Computed values

Zr3Cr2Ga6 in Pmmn by r2SCAN -> mean Bader charge on zirconium atoms 1.33 e, mean Bader charge on chromium atoms 0.32 e, mean Bader charge on gallium atoms -0.77 e
H2Mn2O5S in Pnma by r2SCAN+U -> mean Bader charge on manganese atoms 1.58 e, mean Bader charge on hydrogen atoms 0.56 e, mean Bader charge on sulfur atoms 2.61 e, mean Bader charge on oxygen atoms -1.38 e